Calculated properties

rev-vdW-DF2//r2SCAN+rVV10 gives the reaction Cd* + F* + HCl(g) → CdCl* + HF(g) at a top Cd atom (originally bonded to 7 F) on (111) surface of CdF2 (1.50 nm² cell) (remark: not checked against measurements) a reaction energy of the ligand's uptake of -0.73 eV.

scalar-relativistic LDA predicts that an isolated neutral V–Te atom pair (lowest electronic state found, relative to the separate atoms) (remark: not checked against measurements) has an interaction energy (2.2 Å apart) of -4.194 eV.

DD-PBE0 predicts that one absorbed water molecule (undissociated or split into a hydroxyl pair) in an amorphous oxide with cation ratio In:Ga:Zn = 5:1:6 (at a site beside a void where it rests at charge 0 as two hydroxyls, with O bonded to Zn at 1.99 Å, In at 2.30 Å, In at 2.47 Å, and O bonded to Zn at 2.01 Å, Zn at 2.03 Å, In at 2.16 Å, Fermi level at the conduction band minimum, against water vapour) (remark: a learned potential made the glass; not checked against measurements, and a related check on crystals missed; without dispersion; one site in one model) has a formation energy (charge 0) of -1.10 eV.

r2SCAN+rVV10 gives a free-standing (010) slab of polar orthorhombic (Pca21) HfO2 with 4 cation layers (polar axis c, in-plane lattice relaxed, with areas as cut, bare) (remark: not checked against measurements) a lower principal in-plane strain from the bulk's lattice (positive if tensile) of -0.98 %, a higher principal in-plane strain from the bulk's lattice (positive if tensile) of 1.78 % and an energy gained by relaxing the in-plane lattice of 11.1 meV per cation.

r²SCAN gives an In atom (bonded to 6 O; 3.84 Å from the defect) at an O vacancy holding one H (charge -1; as H on metal; the missing O was bonded to 1 In, 1 Ga and 1 Zn; nearest metals Zn at 1.9 Å, In at 2.2 Å, Ga at 2.4 Å, Ga at 3.0 Å and Ga at 3.4 Å) in amorphous InGaZnO_x (In/Ga/Zn molar ratio 2/1/1) (remark: not checked against measurements; a learned potential made the glass; metals trap two of the electrons, and in HSE06 such forms are almost never as stable as charge +1; includes a lasting rearrangement of the glass; without the cell's charged background, about 0.2 eV higher per unit of positive charge; with the core hole its sign may differ) an initial-state In 1s binding-energy shift (relative to its element's mean in the defect-free film) of -0.16 eV and an initial-state In 1s binding-energy shift (relative to the same atom without the defect) of -0.35 eV.

r2SCAN with HSE06 band edges predicts that Cr on Si's site in zinc-blende GeSi (F-43m) (remark: this method missed its lab check on levels) has a zero phonon line (hole capture at charge -1) of 0.77 eV.

r2SCAN+rVV10//rev-vdW-DF2 predicts that SiHN(CH3)2 adspecies on the Si termination of CoSi2(111) (remark: the same calculation in rev-vdW-DF2 missed its lab check) has a formation energy (against CH4(g), NH3(g), SiH4(g) and H2(g)) of 0.26 eV.

HSE06 ΔSCF on r2SCAN geometries predicts that Al on Ti's site in rutile TiO2 (P42/mnm) (charge -1, atom: O with 1 Al at 1.91 Å and 2 Ti at 1.92 to 1.94 Å, 1.9 Å from the defect) (remark: such values missed their lab check) has a core-level O 1s binding-energy shift (relative to the perfect crystal) of -0.05 eV.

rev-vdW-DF2 gives the reaction Mo(CH3C(O)CHC(CH2)O)* → Mo* + CH3C(O)CHC(CH2)O* on Mo(111) (remark: this method puts whole depositions too far uphill) a reaction energy (each species adsorbed separately) of 0.14 eV.

r²SCAN gives a Zn atom (neighbours O at 1.94, 1.96, 2.11 and 2.18 Å; H at 1.78 Å; nearest metal Ga at 3.00 Å; 1.77 Å from the defect) at an O vacancy holding one H (charge +1; as H on metal; the missing O was bonded to 2 In, 1 Ga and 1 Zn; nearest metals Zn at 1.8 Å, In at 2.0 Å, In at 2.1 Å, Ga at 2.8 Å and Ga at 3.5 Å) in amorphous InGaZnO_x (In/Ga/Zn molar ratio 3/1/2) (remark: not checked against measurements; a learned potential made the glass; without the cell's charged background, about 0.2 eV higher per unit of positive charge; with the core hole its sign may differ) an initial-state Zn 1s binding-energy shift (relative to its element's mean in the defect-free film) of 0.22 eV and an initial-state Zn 1s binding-energy shift (relative to the same atom without the defect) of 0.26 eV.

ωB97M-V//ωB97X-D3(BJ) predicts that gaseous Se(NH2)(NEtMe) (name: amido(ethylmethylamido)selenium) (remark: not checked against measurements; the ion is at best metastable) has an adiabatic ionization energy of 7.31 eV, an adiabatic electron affinity (the anion is in loosely held pieces) of -0.10 eV and an anion vertical detachment energy (the anion is in loosely held pieces) of 2.09 eV.

r²SCAN gives Al at the Σ9 (221)[1-10] symmetric tilt grain boundary in fcc Ir (substituting on the most open Ir site, one solute atom per 0.89 nm²) (remark: this method missed its lab check) a segregation energy from a substitutional site in bulk Ir (negative if bound) of -0.03 eV.

PBEsol with a finer k-mesh on r2SCAN+rVV10 geometries gives a tetragonal PbTiO3(001) thin film (space group P4mm) with platinum (001) top and bottom electrodes shorted together (13 cation planes thick, ending in PbO, fcc Pt strained to fit the film, abrupt single-domain model) (remark: the same calculation in HSE06 missed its lab check) an electron barrier (interface that the polarization points away from) of 1.10 eV, an electron barrier (interface that the polarization points toward) of 0.76 eV, a hole barrier (interface that the polarization points away from) of 0.59 eV and a hole barrier (interface that the polarization points toward) of 0.93 eV.

r2SCAN on HSE06 geometries gives a nearest-neighbor N_C–V_Si pair in 4H-carborundum (P63mc, #186) (4H polytype, charge -1, spin 1, on the hexagonal site of C and the quasi-cubic site of Si, about Cs symmetry, nucleus: N with 3 Si at 1.76 to 1.77 Å, part of the defect, 3.46 Å from the atom with the most spin) (remark: in a test radical the isotropic part was over 25% off the all-electron value) an isotropic ¹⁴N hyperfine coupling a of -0.80 MHz and an axial ¹⁴N hyperfine coupling b (A∥ = a + 2b) of -0.02 MHz.

r²SCAN gives a nearest-neighbor N_O–V_O pair in zincite (zinc monoxide) (charge +1, atom: Zn with 1 N at 1.86 Å and 2 O at 1.93 Å, 1.9 Å from the defect) a Bader charge of Zn (ground state) of 1.08 e and a change in the Bader charge of Zn (from the perfect crystal) of -0.19 e.

ωB97M-V//ωB97X-D3(BJ) predicts that the Si(OH)(CH3)3···SiCl(OSiH3)3 product complex formed from SiCl(CH3)3 and Si(OH)(OSiH3)3 in the gas phase (singlet; second reactant: a molecular model of a lone silanol; surface modeled: silica) (remark: not checked against measurements) has an enthalpy at 298 K relative to the separated reactants of -4.4 kJ/mol.